Computed values

formula; system; functional; remark; result
4H-SiC with SiO₂ films on its polar faces (model 4); "C atom (bonded to 1 C at 1.53 Å and 3 Si at 1.92 to 2.03 Å; 0.8 Å from the defect's centre; 1.3 Å into the 4H-SiC from the interface at the Si face (0001) of 4H-SiC) at a regular C-C bond (charge +2; 1.2 Å into the 4H-SiC from the interface at the Si face (0001) of 4H-SiC) in a stack"; r²SCAN ΔSCF on HSE06 geometries; "atoms' shifts narrowly missed their lab check; one small model of the interface; a bond of the stack has broken; a final state kept from drawing electrons into an empty level"; core-level C 1s binding-energy shift (relative to the mean line inside the 4H-SiC without the defect) 2.24 eV
non-crystalline Ga₂O₃; "Ga atom (neighbours O at 1.90, 1.92, 1.95, 1.99 and 2.01 Å; nearest metal Ga at 2.83 Å; 4.2 Å from the defect) at interstitial H (charge 0; as H on metal; nearest metals Ga at 1.8 Å, Ga at 2.2 Å, Ga at 2.6 Å, Ga at 2.8 Å and Ga at 3.4 Å)"; LAK on r²SCAN geometries; "a learned potential made the glass; this form is never the stable one in HSE06"; "net s spin on the atom (in its PAW sphere) 0.001 electrons; net p spin on the atom (in its PAW sphere) 0.001 electrons; net d spin on the atom (in its PAW sphere) 0.001 electrons"
HfO₂ (amorphous) contacted on both sides by TiN(001); "O atom (bonded to 3 Hf at 1.95 to 2.19 Å; 2.3 Å from the defect's centre; 3.9 Å into the amorphous HfO2 from the electrode's outer plane) at interstitial O (1.7 Å into the amorphous HfO2 from the electrode's outer plane) in a stack"; PBEsol ΔSCF on r²SCAN geometries; "atoms' shifts narrowly missed their lab check; one small model of the interface; the stack has a lower, rebuilt form; includes a wider rearrangement of the stack; atoms move off their sites; the shift's zero is unsure by a few tenths of an eV"; "core-level O 1s binding-energy shift (relative to the mean line 3 to 5.5 Å from the metal in the amorphous HfO2 without the defect) -0.61 eV; initial-state part of the O 1s shift (relative to the mean line 3 to 5.5 Å from the metal in the amorphous HfO2 without the defect) -0.72 eV; final-state (screening) part of the O 1s shift (relative to the mean line 3 to 5.5 Å from the metal in the amorphous HfO2 without the defect) 0.11 eV"
Cu(CH3N(CH3)CH2C(CH3)O) adsorbed on Cu(111); -; RPBE//rev-vdW-DF2; the same calculation in rev-vdW-DF2 missed its lab check; formation energy (against Cu(s), CH4(g), H2O(g), NH3(g) and H2(g)) 6.64 eV